compound	case	method	remark	result
In-Ga-O in the amorphous phase (In:Ga at. ratio 2:1)	O atom (bonded to 3 In and 1 Ga at 1.94 to 2.35 Å), quenched, defect-free, sample ID 7	HSE06 on r2SCAN geometries	such values missed their lab check; a learned potential made the glass	quadrupole coupling C_Q of ¹⁷O 3.64 MHz
amorphous multicomponent oxide with In, Ga and Zn cations in a mole ratio of 1:4:1	O atom (bonded to 3 Ga; to 2 Ga without the defect; 3.00 Å from the defect) at interstitial H (charge +1; as a hydroxyl; nearest metals Zn at 2.5 Å, Ga at 2.6 Å, In at 2.6 Å, Ga at 2.8 Å and Ga at 2.8 Å)	r2SCAN meta-GGA	such values missed their lab check; a learned potential made the glass; includes a lasting rearrangement of the glass	quadrupole coupling C_Q of ¹⁷O 6.46 MHz; field-gradient asymmetry η 0.20
Ga-Zn-O in the amorphous phase (Ga:Zn at. ratio 1:2)	O atom (bonded to 1 Ga and 3 Zn; 3.16 Å from the defect) at an O vacancy with one H 2.8 Å away (charge -1; as H on metal; the missing O was bonded to 3 Ga; the metals nearest to the vacant site are Ga at 1.5 Å, Ga at 1.6 Å, Ga at 2.5 Å, Zn at 3.3 Å and Zn at 3.7 Å)	LAK on r2SCAN geometries	such values missed their lab check; a learned potential made the glass; metals trap two of the electrons, and in HSE06 such forms are almost never as stable as charge +1	quadrupole coupling C_Q of ¹⁷O -1.65 MHz
In-Zn-O in the amorphous phase (In:Zn at. ratio 1:1)	O atom (bonded to 3 In and 1 Zn at 1.97 to 2.28 Å), quenched, defect-free, sample ID 6	HSE06 on r2SCAN geometries	such values missed their lab check; a learned potential made the glass	quadrupole coupling C_Q of ¹⁷O -2.81 MHz
amorphous InGaZnO4 of low density (5.53 g/cm³)	O atom (bonded to 2 In, 1 Ga and 1 Zn; 3.09 Å from the defect) at an O vacancy with one H 2.7 Å away (charge -1; as H on metal; the missing O was bonded to 2 In and 1 Zn; the metals nearest to the vacant site are Zn at 1.7 Å, In at 1.7 Å, In at 2.3 Å, Zn at 3.2 Å and In at 3.3 Å)	LAK on r2SCAN geometries	such values missed their lab check; a learned potential made the glass; metals trap two of the electrons, and in HSE06 such forms are almost never as stable as charge +1	quadrupole coupling C_Q of ¹⁷O -3.22 MHz
amorphous multicomponent oxide with In, Ga and Zn cations in a mole ratio of 10:1:1	O atom (bonded to 2 In, 1 Ga and 1 Zn; 3.03 Å from the defect) at an O vacancy (charge 0; the missing O was bonded to 3 In and 1 Ga; nearest metals Ga at 1.7 Å, In at 1.9 Å, In at 2.4 Å, In at 2.9 Å and In at 3.5 Å)	LAK on r2SCAN geometries	such values missed their lab check; a learned potential made the glass	quadrupole coupling C_Q of ¹⁷O 2.95 MHz
Ga-Zn-O in the amorphous phase (Ga:Zn at. ratio 1:1)	O atom (bonded to 3 Ga; 3.05 Å from the defect) at an O vacancy holding one H (charge +1; as H on metal; the missing O was bonded to 3 Ga; nearest metals Ga at 1.9 Å, Ga at 2.4 Å, Ga at 2.8 Å, Zn at 2.9 Å and Zn at 3.4 Å)	LAK on r2SCAN geometries	such values missed their lab check; a learned potential made the glass	quadrupole coupling C_Q of ¹⁷O 4.77 MHz
In-Zn-O in the amorphous phase (In:Zn at. ratio 1:3)	O atom (bonded to 1 In and 3 Zn at 1.95 to 2.09 Å), quenched, defect-free, sample ID 7	HSE06 on r2SCAN geometries	such values missed their lab check; a learned potential made the glass	quadrupole coupling C_Q of ¹⁷O 2.28 MHz
In-Ga-O in the amorphous phase (In:Ga at. ratio 1:2)	O atom (bonded to 2 In and 1 Ga; 3.10 Å from the defect) (the lower in coupling of 2 such) at an O vacancy holding one H (charge -1; as H on metal; the missing O was bonded to 1 In and 2 Ga; nearest metals Ga at 1.8 Å, In at 2.1 Å, Ga at 2.4 Å, In at 3.0 Å and Ga at 3.6 Å)	HSE06 on r2SCAN geometries	such values missed their lab check; a learned potential made the glass; it may ionize in a larger cell; metals trap two of the electrons, and in HSE06 such forms are almost never as stable as charge +1	quadrupole coupling C_Q of ¹⁷O 5.38 MHz
amorphous multicomponent oxide with In, Ga and Zn cations in a mole ratio of 5:1:6	O atom (bonded to 1 In and 3 Zn; 2.96 Å from the defect) at an O vacancy with one H 3.7 Å away (charge -1; as H on metal; the missing O was bonded to 2 In and 2 Zn; the metals nearest to the vacant site are Zn at 1.8 Å, In at 2.0 Å, Zn at 2.3 Å, In at 2.7 Å and In at 3.4 Å)	LAK on r2SCAN geometries	such values missed their lab check; a learned potential made the glass; it may ionize in a larger cell; metals trap two of the electrons, and in HSE06 such forms are almost never as stable as charge +1; the sign means little, as η is near 1	quadrupole coupling C_Q of ¹⁷O -2.18 MHz
amorphous multicomponent oxide with In, Ga and Zn cations in a mole ratio of 1:3:6	O atom (bonded to 2 Ga and 1 Zn at 1.83 to 2.36 Å), quenched, defect-free, sample ID 5	r2SCAN meta-GGA	such values missed their lab check; a learned potential made the glass	quadrupole coupling C_Q of ¹⁷O 6.25 MHz; field-gradient asymmetry η 0.50
Ga-Zn-O in the amorphous phase (Ga:Zn at. ratio 5:1)	O atom (bonded to 1 Ga and 2 Zn; 3.78 Å from the defect) at interstitial H (charge -1; as a hydroxyl; nearest metals Ga at 2.5 Å, Ga at 2.5 Å, Ga at 2.5 Å, Zn at 2.6 Å and Ga at 3.2 Å)	LAK on r2SCAN geometries	such values missed their lab check; a learned potential made the glass; metals trap two of the electrons	quadrupole coupling C_Q of ¹⁷O 4.92 MHz
amorphous multicomponent oxide with In, Ga and Zn cations in a mole ratio of 1:3:2	O atom (bonded to 2 In and 1 Ga; 3.05 Å from the defect) at an O vacancy (charge 0; the missing O was bonded to 2 In, 1 Ga and 1 Zn; nearest metals In at 1.8 Å, Zn at 1.9 Å, In at 2.3 Å, Zn at 3.2 Å and Ga at 3.2 Å)	LAK on r2SCAN geometries	such values missed their lab check; a learned potential made the glass; includes a lasting rearrangement of the glass	quadrupole coupling C_Q of ¹⁷O 5.16 MHz
In-Ga-O in the amorphous phase (In:Ga at. ratio 1:5)	O atom (bonded to 3 Ga; to 1 In and 2 Ga without the defect; 2.46 Å from the defect) at an O vacancy with two H 4.0 and 5.8 Å away (charge +2; as one H on metal and a hydroxyl; the missing O was bonded to 3 Ga; the metals nearest to the vacant site are Ga at 2.1 Å, Ga at 2.2 Å, Ga at 2.6 Å, Ga at 2.8 Å and Ga at 3.0 Å)	r2SCAN meta-GGA	such values missed their lab check; a learned potential made the glass; includes a lasting rearrangement of the glass	quadrupole coupling C_Q of ¹⁷O 5.29 MHz; field-gradient asymmetry η 0.43
In-Zn-O in the amorphous phase (In:Zn at. ratio 1:5)	O atom (bonded to 3 In and 1 Zn at 1.94 to 2.55 Å), quenched, defect-free, sample ID 3	HSE06 on r2SCAN geometries	such values missed their lab check; a learned potential made the glass	quadrupole coupling C_Q of ¹⁷O 3.32 MHz
amorphous In-Ga oxide (In:Ga = 1:1)	O atom (bonded to 2 In and 1 Ga; 2.82 Å from the defect) at an O vacancy holding one H (charge -1; as H on metal; the missing O was bonded to 3 In and 1 Ga; nearest metals Ga at 1.7 Å, In at 2.0 Å, In at 2.4 Å, In at 2.7 Å and In at 2.9 Å)	LAK on r2SCAN geometries	such values missed their lab check; a learned potential made the glass; the structure isn't a minimum in HSE06; it may ionize in a larger cell; metals trap two of the electrons, and in HSE06 such forms are almost never as stable as charge +1	quadrupole coupling C_Q of ¹⁷O 4.62 MHz
amorphous multicomponent oxide with In, Ga and Zn cations in a mole ratio of 2:3:1	O atom (bonded to 2 In and 2 Ga at 1.88 to 2.39 Å), quenched, defect-free, sample ID 8	r2SCAN meta-GGA	such values missed their lab check; a learned potential made the glass	quadrupole coupling C_Q of ¹⁷O 2.91 MHz; field-gradient asymmetry η 0.81
amorphous In-Ga oxide (In:Ga = 3:1)	O atom (bonded to 3 In; to 4 In without the defect; 3.06 Å from the defect) at interstitial H (charge -1; as a hydroxyl; nearest metals In at 2.6 Å, In at 2.6 Å, In at 2.7 Å, In at 2.7 Å and In at 3.1 Å)	HSE06 on r2SCAN geometries	such values missed their lab check; a learned potential made the glass; metals trap two of the electrons, and in HSE06 such forms are almost never as stable as charge +1; includes a lasting rearrangement of the glass	quadrupole coupling C_Q of ¹⁷O 5.49 MHz
In-Zn-O in the amorphous phase (In:Zn at. ratio 2:1)	O atom (bonded to 2 In and 2 Zn; to 2 In and 1 Zn without the defect; 3.54 Å from the defect) at interstitial H (charge +1; as a hydroxyl; nearest metals Zn at 2.4 Å, In at 2.6 Å, In at 2.8 Å, In at 2.8 Å and In at 3.4 Å)	LAK on r2SCAN geometries	such values missed their lab check; a learned potential made the glass; includes a lasting rearrangement of the glass	quadrupole coupling C_Q of ¹⁷O 2.38 MHz
amorphous multicomponent oxide with In, Ga and Zn cations in a mole ratio of 3:2:1	O atom (bonded to 3 In and 1 Zn; 3.35 Å from the defect) at interstitial H (charge -1; as H on metal; nearest metals Zn at 1.6 Å, In at 1.9 Å, In at 2.8 Å, Ga at 3.1 Å and In at 3.4 Å)	LAK on r2SCAN geometries	such values missed their lab check; a learned potential made the glass; usually not the lowest form at this charge; includes a lasting rearrangement of the glass; the sign means little, as η is near 1	quadrupole coupling C_Q of ¹⁷O 3.61 MHz
amorphous multicomponent oxide with In, Ga and Zn cations in a mole ratio of 2:1:2	O atom (bonded to 2 In, 1 Ga and 1 Zn; 3.81 Å from the defect) at interstitial H (charge +1; as a hydroxyl; nearest metals Ga at 2.4 Å, Zn at 2.4 Å, Ga at 2.9 Å, Zn at 3.0 Å and In at 3.3 Å)	r2SCAN meta-GGA	such values missed their lab check; a learned potential made the glass	quadrupole coupling C_Q of ¹⁷O 2.80 MHz; field-gradient asymmetry η 0.43
amorphous multicomponent oxide with In, Ga and Zn cations in a mole ratio of 4:1:1	O atom (bonded to 2 In and 1 Ga at 1.80 to 2.11 Å), quenched, defect-free, sample ID 5	r2SCAN meta-GGA	such values missed their lab check; a learned potential made the glass	quadrupole coupling C_Q of ¹⁷O 5.45 MHz; field-gradient asymmetry η 0.32
Ga-Zn-O in the amorphous phase (Ga:Zn at. ratio 1:5)	O atom (bonded to 1 Ga and 2 Zn; 3.36 Å from the defect) at an O vacancy holding one H (charge -1; as H on metal; the missing O was bonded to 4 Zn; nearest metals Zn at 1.6 Å, Zn at 1.8 Å, Zn at 1.8 Å, Zn at 2.5 Å and Zn at 3.4 Å)	HSE06 on r2SCAN geometries	such values missed their lab check; a learned potential made the glass; metals trap two of the electrons, and in HSE06 such forms are almost never as stable as charge +1	quadrupole coupling C_Q of ¹⁷O 4.56 MHz
amorphous multicomponent oxide with In, Ga and Zn cations in a mole ratio of 1:1:4	O atom (bonded to 2 In and 2 Zn; 2.64 Å from the defect) at interstitial H (charge -1; as H on metal; nearest metals Zn at 1.6 Å, Zn at 1.7 Å, In at 2.9 Å, In at 2.9 Å and Zn at 3.0 Å)	r2SCAN meta-GGA	such values missed their lab check; a learned potential made the glass; usually not the lowest form at this charge	quadrupole coupling C_Q of ¹⁷O -1.70 MHz; field-gradient asymmetry η 0.46